{"formula": "reaction Ir(hfac)(CO)2* → Ir(CO)2* + hfac* on Ir(111) precovered with 1.2 hfac per nm²", "case": "1.61 nm² cell, hfac: hexafluoroacetylacetonate", "xc": "harmonic transition-state theory on r2SCAN+rVV10//rev-vdW-DF2", "remark": "the same calculation in rev-vdW-DF2 missed its lab check on clean surfaces' barriers; the barrier may be too high, as the path starts above the reactants' lowest state; DFT didn't follow the whole path; may be too fast, as any rise to the separated fragments isn't counted", "decadic logarithm of the forward rate coefficient in s⁻¹ at 200 °C": 1.3, "decadic logarithm of the forward rate coefficient in s⁻¹ at 300 °C": 3.2, "decadic logarithm of the forward rate coefficient in s⁻¹ at 400 °C": 4.4, "log10 γ (reaction probability per gas-phase collision with the surface, no blocking by the layer, 300 °C)": 0.0}
{"formula": "reaction N2H4* → 2 NH2* on Ru(10-15) precovered with 2.4 Me-amd per nm²", "case": "1.69 nm² cell, Me-amd: N,N'-dimethylacetamidinate", "xc": "harmonic transition-state theory on optB88-vdW//rev-vdW-DF2", "remark": "the same calculation in rev-vdW-DF2 missed its lab check on clean surfaces' barriers", "decadic logarithm of the forward rate coefficient in s⁻¹ at 200 °C": 10.7, "decadic logarithm of the forward rate coefficient in s⁻¹ at 300 °C": 11.1, "decadic logarithm of the forward rate coefficient in s⁻¹ at 400 °C": 11.4, "log10(k_rev/s⁻¹) at 300 °C, per site at unit coverages": -8.4}
{"formula": "Rh(cyclo[C(CHCH3)CHCHCHCH])(chd)* → Rh(chd)* + cyclo[C(CHCH3)CHCHCHCH]* on Rh(111)", "case": "chd: 1,3-cyclohexadiene", "xc": "harmonic transition-state theory on rev-vdW-DF2", "remark": "this method missed its lab check on barriers; an adsorbate's ring lies on the surface, and has nearly left its metal", "decadic logarithm of the forward rate coefficient in s⁻¹ at 200 °C": 6.9, "decadic logarithm of the forward rate coefficient in s⁻¹ at 300 °C": 8.1, "decadic logarithm of the forward rate coefficient in s⁻¹ at 400 °C": 8.9}
{"formula": "decomposition of surface-bound NH3 to surface-bound NH2 and H on Mo(321) with 6.3 coadsorbed I atoms per nm²", "case": "supercell area of 1.11 nm²", "xc": "harmonic transition-state theory on r2SCAN+rVV10//rev-vdW-DF2", "remark": "the same calculation in rev-vdW-DF2 missed its lab check on clean surfaces' barriers; the barrier may be too high, as the path starts above the reactants' lowest state; the layer rearranges into a higher form than its reference, and a lower one may exist", "decadic logarithm of the forward rate coefficient in s⁻¹ at 200 °C": 1.9, "decadic logarithm of the forward rate coefficient in s⁻¹ at 300 °C": 3.6, "decadic logarithm of the forward rate coefficient in s⁻¹ at 400 °C": 4.9, "log10(k_rev/s⁻¹) at 300 °C, per site at unit coverages": -3.3}